DFT results

Task: estimate the r²SCAN result for Cu₁₀Mn₂Fe₃Sn₅S₂₀ [I222, no. 23].
Answer: computed band gap 0.74 eV